Computed values

We ran PET-OMat-S (machine-learned potential) on V$_{7}$Mo$_{2}$ (space group C2/m) and found that its heat of formation is -0.06 eV atom⁻¹.
We ran PET-OMAD-S (machine-learned potential) on PbZnSeTe (space group Cc) and found that its heat of formation is -0.39 eV atom⁻¹.
We ran DFT (PBEsol) on Mn$_{2}$Co$_{4}$AlGe (space group P4/mmm) and found that its heat of formation is -0.33 eV atom⁻¹.
When La$_{2}$CuAu$_{3}$Pb$_{4}$ (space group P-4m2) is calculated with PET-MAD-S 1.6 (machine-learned potential), the heat of formation is -0.38 eV atom⁻¹.
We ran WC on Ti$_{2}$Co$_{3}$Zn (space group R-3m) and found that its heat of formation is -0.26 eV atom⁻¹.
When V$_{6}$RuCo (space group Pm-3) is calculated with DFT (PBEsol), the heat of formation is -0.23 eV atom⁻¹.
When η-AuSn$_{4}$ (space group Ccce) is calculated with SevenNet-l3i5 (machine-learned potential), the heat of formation is -0.07 eV atom⁻¹. As measured, AuSn4 (phase not stated) has a formation enthalpy of -9.25 kcal/mol (298.15 K).
When Ru2IrCo3Ni2 (space group Pmmm) is calculated with DFT (PBEsol), the heat of formation is 0.12 eV atom⁻¹.
We ran DFT-LDA on Nb2WRe5 (space group Imm2) (remark: doubtful: it includes the strain energy of another functional's geometry) and found that its heat of formation is 0.03 eV atom⁻¹.
We ran OFR2 on Mg$_{3}$Hg$_{4}$Se$_{7}$ (space group R3m) (R3m ordering, 43% unlike pairs) (remark: doubtful: it includes the strain energy of another functional's geometry) and found that its heat of formation is -0.68 eV atom⁻¹.
We ran rVV10 on Ag2IrI6 (space group R-3, No. 148) and found that its heat of formation is -0.49 eV atom⁻¹.
We ran MACE-MPA-0 (machine-learned potential) on ordered Sr$_{6}$AgAl$_{0.5}$In$_{0.5}$ (space group Cmmm) and found that its heat of formation is -0.14 eV atom⁻¹.
We ran DFT (PBEsol) on Ni$_{5}$BiIn$_{9}$ (space group P31m) and found that its heat of formation is 0.00 eV atom⁻¹.
We ran hybrid DFT (HSE06) on CoNi$_{12}$Au$_{3}$ (space group P4/mmm) (remark: doubtful: the cell isn't fully relaxed) and found that its heat of formation is -0.03 eV atom⁻¹.
When C$_{14}$H$_{12}$N$_{2}$O$_{4}$ (space group P-1) is calculated with SevenNet-l3i5 (machine-learned potential) (remark: doubtful: it includes the strain energy of another functional's geometry), the heat of formation is -0.30 eV atom⁻¹.
We ran rev-vdW-DF2 on CdSn$_{2}$O$_{2}$I$_{2}$ (space group C2/m) and found that its heat of formation is -1.16 eV atom⁻¹.
When ordered In$_{0.5}$Ga$_{0.5}$Sb (space group P3m1) is calculated with DFT (PBEsol), the heat of formation is -0.07 eV atom⁻¹.
We ran revTPSS on Cd$_{4}$AsSe$_{2}$I (space group Ama2) (remark: doubtful: it includes the strain energy of another functional's geometry) and found that its heat of formation is -0.37 eV atom⁻¹.
We ran DFT (PBEsol) on BaAgF$_{6}$ (space group R-3m) and found that its heat of formation is -2.06 eV atom⁻¹.
When MgNa$_{2}$SnTe$_{4}$ (space group I-4) is calculated with PET-OMat-S (machine-learned potential) (remark: doubtful: it relaxed to a cell whose proportions differ from the given one's by over 8%), the heat of formation is -0.64 eV atom⁻¹.
When LaNiO$_{2}$ (space group R-3m) is calculated with DFT (PBEsol), the heat of formation is -2.19 eV atom⁻¹.
We ran DFT (PBEsol) on ScIn3AlN5 (space group Imm2) and found that its heat of formation is -0.57 eV atom⁻¹.
We ran LAK on Hf$_{2}$W$_{2}$N$_{3}$ (space group Imm2) (remark: doubtful: it includes the strain energy of another functional's geometry) and found that its heat of formation is -0.80 eV atom⁻¹.
We ran PET-OMat-S (machine-learned potential) on URhSn (space group P-62m) and found that its heat of formation is -0.45 eV atom⁻¹.
We ran hybrid DFT (HSE06) on Fe$_{5}$Zn$_{4}$Si (space group P4/mmm) (remark: doubtful: it includes the strain energy of another functional's geometry) and found that its heat of formation is 0.12 eV atom⁻¹.
We ran hybrid DFT (HSE06) on MoAl5 (space group P6322) and found that its heat of formation is -0.28 eV atom⁻¹.
When TaAg$_{3}$ (space group Pm-3m) is calculated with DFT (r2SCAN), the heat of formation is 0.71 eV atom⁻¹.
When MgLa$_{2}$CoAu (space group P4/mmm) is calculated with DFT (PBEsol), the heat of formation is -0.24 eV atom⁻¹.
When MgPbZn$_{2}$Se$_{4}$ (space group I-42m) is calculated with DFT (PBEsol), the heat of formation is -0.64 eV atom⁻¹.
When V$_{2}$Cr$_{3}$Ru (space group R-3m) is calculated with DFT (PBEsol), the heat of formation is 0.07 eV atom⁻¹.
We ran SevenNet-0 (machine-learned potential) on Pr2ZnSi (space group P4/mmm) and found that its heat of formation is -0.44 eV atom⁻¹.
We ran DFT-LDA on Ge2HfZrO6 (space group Pm) (remark: doubtful: it includes the strain energy of another functional's geometry) and found that its heat of formation is -2.76 eV atom⁻¹.